Simulation summary

## (213̄7) rhombohedral ScTi₂Mo₂Tc₂ surface (No. 166)
r2SCAN meta-GGA results
E_surf: 2.62 J m⁻²

## tetragonal Pd₅Hg₂Sn (No. 123)
DFT (PBEsol) results
crystal density: 13.39 g/cm³
E_compound − E_competing phases: 14 meV/atom
DOS at EF: 0.20 per eV per atom